Calculated properties

Calculations on LiW$_{15}$ intermetallic (#65) (middle pair) with r²SCAN+SOC yield a density of states N(E) averaged over approximately E$_{F}$ ± 0.4 eV of 0.418 states/eV per atom.
Calculations on Mn substituting for Pt in NiAs-type PtSn (P63/mmc) (6.25% Mn) with DFT (PBEsol) yield a density of states N(E) averaged over approximately E$_{F}$ ± 0.4 eV of 0.403 states/eV per atom, a spin polarization near the Fermi level of -5.22 %, a net spin magnetic moment per cell of 2.567 Bohr magnetons and a largest single-site spin moment (m$_{max}$) of 2.845 Bohr magnetons.
With DFT (r2SCAN), we obtain for C$_{\mathrm{i}}^{×}$ in V$_{2}$MoFe intermetallic (#123) (32-atom cell) (remark: doubtful: the average over energy may be far from the value at the Fermi level itself, and can even change the other way) a density of states N(E) averaged over approximately E$_{F}$ ± 0.4 eV of 0.626 states/eV per atom.
With DFT (r2SCAN), we obtain for Zn$_{\mathrm{Cu}}^{×}$ (site 2 of 3) in Cu$_{5}$Zn$_{6}$ intermetallic (#71) (33-atom cell) a density of states N(E) averaged over approximately E$_{F}$ ± 0.4 eV of 0.267 states/eV per atom.
With WC, we obtain for ZnMnAsO (P4/nmm) (remark: doubtful) a density of states N(E) averaged over approximately E$_{F}$ ± 0.4 eV of 0.367 states/eV per atom.
With DFT (PBEsol), we obtain for S$_{\mathrm{Te}}$ (next to 4 Ba and 2 La) in barium lanthanum telluride (BaLaTe$_{2}$) (#123) (1 in 16) a density of states N(E) averaged over approximately E$_{F}$ ± 0.4 eV of 0.534 states/eV per atom.
With DFT (PBEsol), we obtain for nickel selenide (Ni$_{2}$Se$_{3}$) (#167) a density of states N(E) averaged over approximately E$_{F}$ ± 0.4 eV of 0.593 states/eV per atom, a modulus of rigidity (Hill average) of 33.33 GPa, a Young's modulus E in the Hill approximation of 91.00 GPa, a stiffness matrix element C11 of 179.6 GPa, a stiffness matrix element C12 of 86.73 GPa and a stiffness matrix element C13 of 99.27 GPa.
Calculations on platinum aluminum oxide (PtAlO$_{4}$) (#109) with hybrid DFT (HSE06) yield a density of states N(E) averaged over approximately E$_{F}$ ± 0.4 eV of 0.387 states/eV per atom.
With DFT (r2SCAN), we obtain for strontium copper zinc silicide (Sr$_{2}$Cu$_{4}$ZnSi$_{3}$) (#115) a density of states N(E) averaged over approximately E$_{F}$ ± 0.4 eV of 0.398 states/eV per atom.
Calculations on Ti3PdNi3P4 (Pm) with DFT (r2SCAN) yield a density of states N(E) averaged over approximately E$_{F}$ ± 0.4 eV of 0.417 states/eV per atom.
Calculations on Ni$_{\mathrm{Mo}}$ in WC-type MoC (1 in 18) with r²SCAN+rVV10 yield a density of states N(E) averaged over approximately E$_{F}$ ± 0.4 eV of 0.287 states/eV per atom.
With r²SCAN+D3(BJ), we obtain for Cl$_{\mathrm{Se}}$ (site 1 of 3) in NbSn$_{2}$S$_{3}$Se$_{3}$ (#156) (1 in 12) (remark: doubtful: the average over energy may be far from the value at the Fermi level itself, and can even change the other way) a density of states N(E) averaged over approximately E$_{F}$ ± 0.4 eV of 0.204 states/eV per atom.
Calculations on a neutral Ba vacancy (site 2 of 3) in Ba5LaO6 (C2/m) (36-atom cell) with DFT (r2SCAN) yield a density of states N(E) averaged over approximately E$_{F}$ ± 0.4 eV of 0.122 states/eV per atom.
With rVV10, we obtain for tin telluride (SnTe$_{2}$) (#12) a density of states N(E) averaged over approximately E$_{F}$ ± 0.4 eV of 0.637 states/eV per atom.
Calculations on AgCuGa4 (P4/mmm) with DFT (r2SCAN) yield a density of states N(E) averaged over approximately E$_{F}$ ± 0.4 eV of 0.285 states/eV per atom.
Calculations on Cd substituting for Ga (site 1 of 2) in Ag2Ga3Al6 (R-3m) (1 in 12) with DFT (PBEsol) yield a density of states N(E) averaged over approximately E$_{F}$ ± 0.4 eV of 0.351 states/eV per atom.
With vdW-DF-cx, we obtain for In$_{5}$CP$_{2}$N$_{2}$ (#12) a density of states N(E) averaged over approximately E$_{F}$ ± 0.4 eV of 0.433 states/eV per atom.
With DFT (r2SCAN), we obtain for V$_{\mathrm{Ti}}^{×}$ (site 1 of 2) in titanium gallium silicide (Ti$_{6}$GaSi) (#187) (24-atom cell) a density of states N(E) averaged over approximately E$_{F}$ ± 0.4 eV of 0.983 states/eV per atom.
With TM, we obtain for Pd$_{\mathrm{Ni}}$ in TaNi intermetallic (#194) (1 in 18) a density of states N(E) averaged over approximately E$_{F}$ ± 0.4 eV of 1.097 states/eV per atom.
With DFT (r2SCAN), we obtain for a neutral Ru-on-V antisite in V6RuPd (Pm-3) (32-atom cell) a density of states N(E) averaged over approximately E$_{F}$ ± 0.4 eV of 0.917 states/eV per atom.
With r²SCAN+rVV10, we obtain for Ni$_{\mathrm{Pt}}$ (site 3 of 4) in Pt$_{9}$AlSn$_{2}$ intermetallic (#123) (1 in 36) a density of states N(E) averaged over approximately E$_{F}$ ± 0.4 eV of 0.408 states/eV per atom.
Calculations on NiAu4Ag (P4/mmm) with WC yield a density of states N(E) averaged over approximately E$_{F}$ ± 0.4 eV of 0.724 states/eV per atom.
With DFT (r2SCAN), we obtain for N substituting for O (next to 1 Ru) in layered perovskite Sr2RuO4 (I4/mmm) (1 in 20) a density of states N(E) averaged over approximately E$_{F}$ ± 0.4 eV of 0.508 states/eV per atom.
Calculations on Ba$_{\mathrm{Sr}}$ (14-fold site) in Sr$_{3}$Pd intermetallic (#63) (1 in 18) with hybrid DFT (HSE06) yield a density of states N(E) averaged over approximately E$_{F}$ ± 0.4 eV of 0.601 states/eV per atom.
With r²SCAN+SOC, we obtain for V$_{\mathrm{Rh}}^{×}$ (next to 3 Ga, 4 La and 3 Rh) in La$_{3}$Rh$_{4}$Ga$_{2}$ intermetallic (#12) (27-atom cell) a density of states N(E) averaged over approximately E$_{F}$ ± 0.4 eV of 0.619 states/eV per atom.
Calculations on V$_{\mathrm{Cu}}^{×}$ in cubic KCuF$_{3}$ (40-atom cell) with HISS yield a density of states N(E) averaged over approximately E$_{F}$ ± 0.4 eV of 0.172 states/eV per atom.
Calculations on Cu$_{\mathrm{Ge}}^{×}$ (site 3 of 3) in calcium gold copper germanide (Ca$_{2}$AuCu$_{3}$Ge$_{4}$) (#115) (30-atom cell) with r²SCAN+SOC yield a density of states N(E) averaged over approximately E$_{F}$ ± 0.4 eV of 0.378 states/eV per atom.
Calculations on Ti3Co2Au3 (P-62m) with hybrid DFT (HSE06) yield a density of states N(E) averaged over approximately E$_{F}$ ± 0.4 eV of 0.414 states/eV per atom.
Calculations on Ru$_{\mathrm{Ga}}^{×}$ in RuGa intermetallic (#123) (under -1.5% of biaxial strain in the (001) plane, 32-atom cell) with SOGGA11 yield a density of states N(E) averaged over approximately E$_{F}$ ± 0.4 eV of 0.874 states/eV per atom.
With hybrid DFT (HSE06), we obtain for Ta3VCr2Co2 (I4mm) a density of states N(E) averaged over approximately E$_{F}$ ± 0.4 eV of 0.612 states/eV per atom.
With hybrid DFT (HSE06), we obtain for Au$_{\mathrm{Ga}}^{×}$ (site 3 of 3) in Y$_{2}$Au$_{3}$AgGa$_{4}$ intermetallic (#115) (30-atom cell) a density of states N(E) averaged over approximately E$_{F}$ ± 0.4 eV of 0.371 states/eV per atom.
Calculations on Sb$_{\mathrm{Cu}}$ in copper oxide (CuO) (#131) (1 in 16) with DFT (PBEsol) (remark: doubtful: the cells may be in different spin or electronic states, so their differences needn't come from the stated change) yield a density of states N(E) averaged over approximately E$_{F}$ ± 0.4 eV of 0.579 states/eV per atom.